Simulation summary

With DFT (PBEsol), we obtain for the band of the Si-O stretch of OH bonded to Si (mixed with the bend of OH bonded to Si; motion of the slab's own bonds; 8 modes per cell) at the reacting site before the step O-H* + SiMe3Cl → O-SiMe2Cl* + CH4 on (101) surface of α-cristobalite SiO₂ with 4.9 Q³ silanols/nm² (computational cell 1.6 nm² in area) (remark: not checked against measurements) an infrared intensity (per cell, field normal to the surface) of 510 km/mol.
Calculations on the band of the antisymmetric Al-C stretch of CH3 bonded to Al (one mode per cell) at the reacting site after the step Si-H* + AlMe3 → Si-AlMe2* + CH4 on H-terminated Si(100)-(2×1) (one H per dimer atom) (computational cell 1.2 nm² in area) with DFT (PBEsol) (remark: not checked against measurements; the product may have lower forms) yield an infrared intensity (per cell, field normal to the surface) of 0.6 km/mol.
With DFT (PBEsol), we obtain for the band of the rock of NH2 bonded to Hf (one mode per cell) at the reacting site after the step N-Hf(NH2)(NEtMe)2* + NH3 → N-Hf(NH2)2(NEtMe)* + HNEtMe (earlier: Hf(NEtMe)4 binds at N-H and loses NEtMe as HNEtMe, then NH3 replaces the grafted group's NEtMe with NH2, releasing HNEtMe) on β-Si₃N₄(0001) with surface densities of 6.0 nm⁻² for NH₂ and 6.0 nm⁻² for NH (computational cell 1.5 nm² in area) (remark: not checked against measurements; the product may have lower forms; less sure, as it couples to atoms that were held; rough, from few k-points) an infrared intensity (per cell, summed over both in-plane directions) of 8.6 km/mol.
Calculations on the band of the antisymmetric C-H stretch of CH3 bonded to N (the higher in wavenumber of 2 such; 2 modes per cell) at the reacting site before the step O-H* + O-SiMe2(NMe2)* → (O)2SiMe2* + HNMe2 (earlier: SiMe2(NMe2)2 binds at O-H and loses NMe2 as HNMe2) on amorphous InGaZnO₄ with 6.9 OH/nm² (computational cell 1.2 nm² in area) with DFT (PBEsol) (remark: not checked against measurements; one small patch, and a learned potential made the glass; rough, from few k-points) yield an infrared intensity (per cell, summed over both in-plane directions) of 15 km/mol.
With DFT (PBEsol), we obtain for the band of the skeletal bend at C bonded to O, two Ru and W (mixed with the W-C stretch of C bonded to O and W; the 2nd highest in wavenumber of 3 such; one mode per cell) at the reacting site after the step W(CO)6 → W(CO)5* + CO* on bare Ru(0001) (1.0 nm² cell) (remark: not checked against measurements; the product may have lower forms) an infrared intensity (per cell, field normal to the surface) of 0.7 km/mol.